{"compound": "tetragonal ordered Sn0.6Si0.4", "space_group": "I41/amd", "method": "GFN1-xTB (tight binding)", "arithmetic mean of the Voigt and Reuss shear moduli [GPa]": 20.95, "VRH-averaged elastic modulus E [GPa]": 56.80, "C11 [GPa]": 96.37, "C12 [GPa]": 45.85, "C13 [GPa]": 55.39, "C33 [GPa]": 84.54}
{"compound": "orthorhombic calcium disulphide", "space_group": "Immm", "method": "MACE-MPA-0 (machine-learned potential)", "arithmetic mean of the Voigt and Reuss shear moduli [GPa]": 16.52, "VRH-averaged elastic modulus E [GPa]": 44.24, "Voigt-Reuss-Hill Poisson ratio ν_VRH": 0.339, "polycrystalline longitudinal elastic wave velocity vl [km/s]": 5.284, "polycrystalline transverse sound velocity [km/s]": 2.607, "θD from elastic constants [K]": 303.2}
{"compound": "hexagonal lead monotelluride", "space_group": "P63/mmc", "method": "PET-OMAD-S (machine-learned potential)", "arithmetic mean of the Voigt and Reuss shear moduli [GPa]": 14.06, "VRH-averaged elastic modulus E [GPa]": 37.39, "C11 [GPa]": 40.63, "C12 [GPa]": 30.52, "C13 [GPa]": 32.39, "C33 [GPa]": 69.98, "experimental value": "PbTe (Fm-3m): Young's modulus = 54.1 GPa (300 K, from measured sound speeds, ultrasonic pulse-echo); PbTe (cubic, Fm-3m): shear modulus = 22 GPa (293 K, polycrystal average from single-crystal data)"}
{"compound": "orthorhombic Mg3TeS2", "space_group": "Cmc21", "method": "DFT-PBEsol", "arithmetic mean of the Voigt and Reuss shear moduli [GPa]": 14.99, "VRH-averaged elastic modulus E [GPa]": 40.87, "highest Γ-point phonon frequency of the simulation cell [1/cm]": 340.8, "mixing enthalpy with respect to P63mc MgTe and P63mc MgS [meV per atom]": 14.91, "Voigt-Reuss-Hill Poisson ratio ν_VRH": 0.363, "polycrystalline longitudinal elastic wave velocity vl [km/s]": 4.940}
{"compound": "trigonal In3GaAl2P6", "space_group": "P3m1", "method": "PET-MAD-S 1.6+D3(BJ) (machine-learned potential)", "arithmetic mean of the Voigt and Reuss shear moduli [GPa]": 37.53, "VRH-averaged elastic modulus E [GPa]": 96.41, "C11 [GPa]": 127.4, "C12 [GPa]": 54.47, "C13 [GPa]": 36.83, "C33 [GPa]": 160.1}
{"compound": "orthorhombic Mg2Zn3Se4Te", "space_group": "Imm2", "method": "DFT-PBEsol", "arithmetic mean of the Voigt and Reuss shear moduli [GPa]": 20.41, "VRH-averaged elastic modulus E [GPa]": 54.39, "Voigt-Reuss-Hill Poisson ratio ν_VRH": 0.332, "polycrystalline longitudinal elastic wave velocity vl [km/s]": 4.215, "polycrystalline transverse sound velocity [km/s]": 2.112}
{"compound": "rhombohedral Cd6MgTe7", "space_group": "R3m", "method": "PET-OMat-S (machine-learned potential)", "arithmetic mean of the Voigt and Reuss shear moduli [GPa]": 12.59, "VRH-averaged elastic modulus E [GPa]": 33.70, "C11 [GPa]": 55.27, "C12 [GPa]": 26.42, "C13 [GPa]": 22.68, "C33 [GPa]": 58.37}
{"compound": "monoclinic La6As2SbP3", "space_group": "C2/m", "method": "MACE-MPA-0 (machine-learned potential)", "arithmetic mean of the Voigt and Reuss shear moduli [GPa]": 41.54, "VRH-averaged elastic modulus E [GPa]": 102.1, "highest Γ-point phonon frequency of the simulation cell [1/cm]": 228.9, "Voigt-Reuss-Hill Poisson ratio ν_VRH": 0.229, "polycrystalline longitudinal elastic wave velocity vl [km/s]": 4.589, "polycrystalline transverse sound velocity [km/s]": 2.721}
{"compound": "tetragonal Nb3W2", "space_group": "I4/mmm", "method": "PET-OMat-S (machine-learned potential)", "arithmetic mean of the Voigt and Reuss shear moduli [GPa]": 44.20, "VRH-averaged elastic modulus E [GPa]": 123.9, "C11 [GPa]": 307.9, "C12 [GPa]": 165.7, "C13 [GPa]": 162.6, "C33 [GPa]": 304.1}
{"compound": "monoclinic LiLu2TaO6", "space_group": "P21/c", "method": "DFT-PBEsol", "arithmetic mean of the Voigt and Reuss shear moduli [GPa]": 60.10, "VRH-averaged elastic modulus E [GPa]": 150.7, "Voigt-Reuss-Hill Poisson ratio ν_VRH": 0.254, "polycrystalline longitudinal elastic wave velocity vl [km/s]": 4.458, "polycrystalline transverse sound velocity [km/s]": 2.560}
{"compound": "orthorhombic GaAl4PAs4", "space_group": "Imm2", "method": "GFN1-xTB (tight binding)", "arithmetic mean of the Voigt and Reuss shear moduli [GPa]": 30.21, "VRH-averaged elastic modulus E [GPa]": 78.65, "Voigt-Reuss-Hill Poisson ratio ν_VRH": 0.302, "empirically predicted hardness HV [GPa]": 4.562, "polycrystalline longitudinal elastic wave velocity vl [km/s]": 5.255, "polycrystalline transverse sound velocity [km/s]": 2.801}
{"compound": "orthorhombic TiVW2", "space_group": "Cmmm", "method": "MACE-MPA-0 (machine-learned potential)", "arithmetic mean of the Voigt and Reuss shear moduli [GPa]": 67.24, "VRH-averaged elastic modulus E [GPa]": 183.2, "Voigt-Reuss-Hill Poisson ratio ν_VRH": 0.362, "polycrystalline longitudinal elastic wave velocity vl [km/s]": 4.989, "polycrystalline transverse sound velocity [km/s]": 2.317, "θD from elastic constants [K]": 311.9}
{"compound": "orthorhombic ZrNbO4F", "space_group": "P2221", "method": "SevenNet-l3i5 (machine-learned potential)", "arithmetic mean of the Voigt and Reuss shear moduli [GPa]": 54.63, "VRH-averaged elastic modulus E [GPa]": 143.9, "Voigt-Reuss-Hill Poisson ratio ν_VRH": 0.317, "polycrystalline longitudinal elastic wave velocity vl [km/s]": 6.699, "polycrystalline transverse sound velocity [km/s]": 3.469, "θD from elastic constants [K]": 480.1}
{"compound": "tetragonal BaHN", "space_group": "I4mm", "method": "PET-OMAD-S (machine-learned potential)", "arithmetic mean of the Voigt and Reuss shear moduli [GPa]": 15.40, "VRH-averaged elastic modulus E [GPa]": 41.48, "C11 [GPa]": 83.79, "C12 [GPa]": 20.59, "C13 [GPa]": 26.97, "C33 [GPa]": 90.81}
{"compound": "monoclinic Ga3SnCN3", "space_group": "Pm", "method": "PET-OMat-S (machine-learned potential)", "arithmetic mean of the Voigt and Reuss shear moduli [GPa]": 99.49, "VRH-averaged elastic modulus E [GPa]": 243.9, "Voigt-Reuss-Hill Poisson ratio ν_VRH": 0.226, "empirically predicted hardness HV [GPa]": 15.02, "polycrystalline longitudinal elastic wave velocity vl [km/s]": 6.786, "polycrystalline transverse sound velocity [km/s]": 4.038}
{"compound": "Al2AsSb", "space_group": "R3m", "method": "MACE-MPA-0 (machine-learned potential)", "arithmetic mean of the Voigt and Reuss shear moduli [GPa]": 27.75, "VRH-averaged elastic modulus E [GPa]": 72.22, "C11 [GPa]": 102.0, "C12 [GPa]": 39.61, "C13 [GPa]": 37.24, "C33 [GPa]": 112.9}
{"compound": "trigonal KNaZn2P2", "space_group": "P-3m1", "method": "PET-OMat-S (machine-learned potential)", "arithmetic mean of the Voigt and Reuss shear moduli [GPa]": 27.60, "VRH-averaged elastic modulus E [GPa]": 66.70, "C11 [GPa]": 123.7, "C12 [GPa]": 35.80, "C13 [GPa]": 5.26, "C33 [GPa]": 49.38}
{"compound": "tetragonal Cu2Co2PtNi", "space_group": "P4/mmm", "method": "PET-OMat-S (machine-learned potential)", "arithmetic mean of the Voigt and Reuss shear moduli [GPa]": 81.68, "VRH-averaged elastic modulus E [GPa]": 212.7, "C11 [GPa]": 315.9, "C12 [GPa]": 98.23, "C13 [GPa]": 149.8, "C33 [GPa]": 202.0}
{"compound": "monoclinic N2Se3O", "space_group": "Cc", "method": "rVV10", "arithmetic mean of the Voigt and Reuss shear moduli [GPa]": 7.32, "VRH-averaged elastic modulus E [GPa]": 19.22, "Voigt-Reuss-Hill Poisson ratio ν_VRH": 0.314}
{"compound": "rhombohedral Lu2BiPO6", "space_group": "R3m", "method": "DFT-PBEsol", "arithmetic mean of the Voigt and Reuss shear moduli [GPa]": 21.52, "VRH-averaged elastic modulus E [GPa]": 59.13, "Voigt-Reuss-Hill Poisson ratio ν_VRH": 0.373, "polycrystalline longitudinal elastic wave velocity vl [km/s]": 3.915, "polycrystalline transverse sound velocity [km/s]": 1.760, "θD from elastic constants [K]": 232.7}
{"compound": "rhombohedral CsK3Pb4O6", "space_group": "R3", "method": "MACE-MPA-0 (machine-learned potential)", "arithmetic mean of the Voigt and Reuss shear moduli [GPa]": 10.60, "VRH-averaged elastic modulus E [GPa]": 26.29, "highest Γ-point phonon frequency of the simulation cell [1/cm]": 550.1, "mixing enthalpy with respect to I213 K2Pb2O3 and I213 Cs2Pb2O3 [meV per atom]": 7.896, "Voigt-Reuss-Hill Poisson ratio ν_VRH": 0.240, "polycrystalline longitudinal elastic wave velocity vl [km/s]": 2.351}
{"compound": "orthorhombic Ti2MoAl5", "space_group": "Pmm2", "method": "MACE-MPA-0 (machine-learned potential)", "arithmetic mean of the Voigt and Reuss shear moduli [GPa]": 65.59, "VRH-averaged elastic modulus E [GPa]": 170.6, "Voigt-Reuss-Hill Poisson ratio ν_VRH": 0.300, "polycrystalline longitudinal elastic wave velocity vl [km/s]": 7.279, "polycrystalline transverse sound velocity [km/s]": 3.890, "θD from elastic constants [K]": 517.3}
{"compound": "monoclinic CdMg3Se2STe", "space_group": "Cm", "method": "DFT-PBEsol", "arithmetic mean of the Voigt and Reuss shear moduli [GPa]": 14.60, "VRH-averaged elastic modulus E [GPa]": 39.71, "Voigt-Reuss-Hill Poisson ratio ν_VRH": 0.359, "polycrystalline longitudinal elastic wave velocity vl [km/s]": 4.169, "polycrystalline transverse sound velocity [km/s]": 1.952}
{"compound": "monoclinic AcLuO2Se", "space_group": "C2/m", "method": "DFT-PBEsol", "arithmetic mean of the Voigt and Reuss shear moduli [GPa]": 51.18, "VRH-averaged elastic modulus E [GPa]": 131.5, "highest Γ-point phonon frequency of the simulation cell [1/cm]": 504.4, "mixing enthalpy with respect to P-3m1 Ac2O2Se and P-3m1 Lu2O2Se [meV per atom]": 62.98, "Voigt-Reuss-Hill Poisson ratio ν_VRH": 0.285, "polycrystalline longitudinal elastic wave velocity vl [km/s]": 4.358}